{"compound": "orthorhombic Hf0.5Zr0.5O2(100) on amorphous SiO2", "system": "O vacancy (charge +2; 3.0 Å into the amorphous SiO2 from the interface; nearest its centre are O at 2.4 Å, O at 2.6 Å and Si at 2.6 Å) in a stack", "method": "PBEsol on HSE06 geometries", "remark": "atoms' shifts narrowly missed their lab check; one small model of the interface; the alloy is an ordered stand-in", "initial-state O 1s BE with the defect minus that without it, for one atom 2.4 Å from the defect center [eV]": 1.77, "initial-state O 1s BE with the defect minus that without it, for one atom 2.6 Å from the defect center [eV]": 1.62, "initial-state ΔBE(Si 2p) due to the defect (single atom, lower ΔBE of 2 site types 2.6 Å from defect center) [eV]": 1.91, "initial-state Si 2p core-electron binding energy shift (ΔCEBE) induced by the defect on one atom lying 2.6 Å from its centre, the higher in value of 2 classes at that radius [eV]": 2.05, "initial-state O 1s BE with the defect minus that without it, for one atom 2.7 Å from the defect center [eV]": 1.61, "initial-state O 1s BE with the defect minus that without it, for one atom 2.8 Å from the defect center [eV]": 1.62}
{"compound": "a-Ga-Zn-O (cation ratio Ga:Zn = 2:1)", "system": "O atom (bonded to 3 Ga and 1 Zn; to 2 Ga and 1 Zn without the defect; 2.79 Å from the defect) at an O vacancy holding one H (charge -1; as H on metal; the missing O was bonded to 3 Ga; nearest metals Ga at 1.2 Å, Ga at 1.8 Å, Ga at 2.8 Å, Ga at 2.9 Å and Zn at 3.5 Å)", "method": "r2SCAN meta-GGA", "remark": "not checked against measurements; a learned potential made the glass; metals trap two of the electrons; without the cell's charged background, about 0.2 eV higher per unit of positive charge; with the core hole its sign may differ", "initial-state O 1s binding energy relative to the average for oxygen in the defect-free film [eV]": -0.31, "initial-state oxygen 1s core-electron binding energy minus that of the same atom without the defect [eV]": 0.20}